First-principles data

Crystal & Symmetry & System & Method & Remark & Result \\
\hline
scandium indium oxide (ScInO$_{3}$) & R32 & - & DFT (r2SCAN) & - & ΔH$_{f}$ -2.81 eV/atom \\
sodium chromium selenide (NaCrSe$_{2}$) & R$\bar{3}$m & (11$\bar{2}$0)-oriented surface, 7.3 Å thick layer & DFT (LDA) & - & net spin moment 0.75 μB per atom \\
hafnium tungsten oxide (Hf$_{3}$WO$_{8}$) & P1 & - & DFT-PBEsol & doubtful: the cell and its end members may not have kept one structure & mixing enthalpy with respect to P21/c HfO$_{2}$ and P21/c WO$_{2}$ 75.60 meV/atom \\
zirconium tantalum boride (ZrTaB$_{4}$) & P6/mmm & neutral O in an interstitial position, calculated in a cell of 24 atoms & DFT-PBEsol & - & near-Fermi-level density of states (DOS, window half-width ≈ 0.4 eV) 0.209 states/eV per atom \\
orthorhombic PdS2 & Pbca & sheet, 1 layer & DFT (LDA) & doubtful: it includes the strain energy of another functional's geometry & ΔH$_{f}$ -0.32 eV/atom \\
ordered Hf$_{0.5}$Ti$_{0.5}$O$_{2}$(010) surface & P2$_{1}$/m & 5.5 Å thick layer & hybrid DFT (HSE06) & - & conduction band minimum below the vacuum level 3.19 eV \\
vanadium diselenide & P$\bar{3}$m1 & As atom occupying a Se lattice site, 1-in-16 doping, with +1.5% equibiaxial strain parallel to (0001) & DFT (LDA) & - & near-Fermi-level density of states (DOS, window half-width ≈ 0.4 eV) 0.719 states/eV per atom; degree of spin polarisation around E$_{F}$ 0.46 %; maximum spin magnetic moment on a single atom 0.068 μ_B \\
aluminum bismuth oxide (Al$_{3}$BiO$_{6}$) & R3 & - & MACE-MPA-0 (machine-learned potential) & - & ΔH$_{f}$ -2.59 eV/atom \\
NiFe & - & (101) film, about 8 Å thick, with Ru for the outermost Fe & DFT-PBE & - & E$_{vac}$ − E$_{F}$ 5.17 eV \\
fcc palladium(111) surface & - & 8.9 Å thick layer & DFT-PBEsol & - & mean NN distance 2.737 Å; distance between the top and bottom atomic planes of the slab 6.723 Å; shortest nearest-neighbor distance 2.733 Å \\
cobalt monoboride(001) surface & Pnma & 5.8 Å thick layer & DFT-PBEsol & - & near-Fermi-level density of states (DOS, window half-width ≈ 0.2 eV) 0.854 states/eV per atom \\
calcium aluminum gallium oxide (CaAl$_{2}$Ga$_{2}$O$_{7}$) & P$\bar{1}$ & - & SCAN & doubtful & m$_{h}$* (harmonic average over directions) 1.795 m₀ \\
zirconium ruthenium vanadium silicide (Zr$_{3}$Ru$_{3}$VSi$_{2}$) & P$\bar{6}$2m & - & DFT-PBE & - & average volume per atom 16.3 Å^3/atom \\
ε-SnCu$_{3}$(100) surface & Pmmn & 4.2 Å thick layer & PBE+D3 & - & near-Fermi-level density of states (DOS, window half-width ≈ 0.2 eV) 0.495 states/eV per atom \\
Si6C5Ge & Pmm2 & B substituting for C (site 3 of 3), 10% B & DFT (r2SCAN) & - & unit-cell edge length a 3.138 Å; b lattice parameter 9.782 Å; c lattice constant 4.632 Å; average distance from the impurity site to the 4 nearest atoms 1.966 Å; change in average atomic volume 1.817 % \\
GeSiN$_{2}$O(001) surface & P2$_{1}$ & 4.8 Å thick layer & r2SCAN+D3(BJ)-ATM & - & ionization potential (IP) 6.68 eV \\